First-principles data

crystal, symmetry, case, functional, result
Nb3Au2, I4/mmm, "Mo substituting for Au, 1 in 10", SCAN, mean density of states in a window of roughly ±0.4 eV centred on EF 0.701 states/eV per atom
PdIn₂, I4/mcm, -, DFT-r2SCAN, V/N 20.5 Å3/atom